Simulation summary

the gas-phase dissociative electron attachment e⁻ + B(GeH3)Cl2 → BCl2 + GeH3⁻; B2GP-PLYP-D3(BJ)//ωB97X-D3(BJ) (remark: not checked against measurements); thermochemical reaction threshold ΔE(0 K): 1.94 eV
gas-phase dissociative electron attachment e⁻ + Ir(allyl)(CO)2 → Ir(allyl)(CO)⁻ + CO; r²SCAN-D4//ωB97X-D3(BJ) (remark: not checked against measurements); thermochemical reaction threshold ΔE(0 K): 1.45 eV
gas-phase dissociative ionization e⁻ + SiMe(OSiH3) → SiMe⁺ + SiH3O + 2 e⁻; ωB97M-V//ωB97X-D3(BJ) (remark: not checked against measurements); thermochemical reaction threshold ΔE(0 K): 12.21 eV
the gas-phase dissociative electron attachment e⁻ + WO2(NEtMe)2 → WO2(NEtMe) + NEtMe⁻; B2GP-PLYP-D3(BJ)//ωB97X-D3(BJ) (remark: not checked against measurements); thermochemical reaction threshold ΔE(0 K): 3.46 eV
the gas-phase dissociative ionization e⁻ + CuCl(PMe3) → CuCl⁺ + PMe3 + 2 e⁻; B2GP-PLYP-D3(BJ)//ωB97X-D3(BJ) (remark: not checked against measurements); thermochemical reaction threshold ΔE(0 K): 12.57 eV
the gas-phase dissociative electron attachment e⁻ + FSO3H → OSFO2 + H⁻, parent molecule: fluorosulfonic acid; PBE0-D3(BJ)//ωB97X-D3(BJ) (remark: not checked against measurements); thermochemical reaction threshold ΔE(0 K): 3.86 eV
the gas-phase dissociative ionization e⁻ + AlCl2(NiPr2) → AlCl2 + NiPr2⁺ (rearranged) + 2 e⁻; B2GP-PLYP-D3(BJ)//ωB97X-D3(BJ) (remark: not checked against measurements); thermochemical reaction threshold ΔE(0 K): 9.02 eV
gas-phase dissociative ionization e⁻ + TMDSO → CH3SiH(O)CH3⁺ (rearranged) + SiHMe2 + 2 e⁻, parent molecule: 1,1,3,3-tetramethyldisiloxane; r²SCAN-D4//ωB97X-D3(BJ) (remark: not checked against measurements); thermochemical reaction threshold ΔE(0 K): 10.71 eV
the gas-phase ion-pair formation e⁻ + WCl5(NHMe2) → WCl5⁻ + HNMe2⁺ + e⁻; PBE0-D3(BJ)//ωB97X-D3(BJ) (remark: not checked against measurements); thermochemical reaction threshold ΔE(0 K): 6.06 eV
the gas-phase ion-pair formation e⁻ + SbH2F → SbHF⁺ + H⁻ + e⁻; PBE0-D3(BJ)//ωB97X-D3(BJ) (remark: not checked against measurements); thermochemical reaction threshold ΔE(0 K): 10.80 eV
gas-phase DEA pathway of SiF(OH)2 with SiF(OH)⁻ as the ionic fragment and OH as the neutral fragment; r²SCAN-D4//ωB97X-D3(BJ) (remark: not checked against measurements); thermochemical reaction threshold ΔE(0 K): 3.47 eV
the gas-phase dissociative ionization e⁻ + AlMe2(OPh) → AlMe(OPh)⁺ (rearranged) + CH3 + 2 e⁻; r²SCAN-D4//ωB97X-D3(BJ) (remark: not checked against measurements); thermochemical reaction threshold ΔE(0 K): 9.63 eV